Simulation summary

rev-vdW-DF2 run on reaction Cu(iPr-amd)* → Cu* + iPr-amd* on Al/Cu-terminated η2-CuAl(001) (axes b < c < a), iPr-amd: N,N'-diisopropylacetamidinate finished: Cu-N distance in the transition state (breaking bond) = 3.22 Å, magnitude of the transition state's imaginary frequency (rigid slab) = 41 cm-1, net Bader charge on the adsorbate in the transition state = -1.37 e, zero-point correction to the forward barrier = -0.02 eV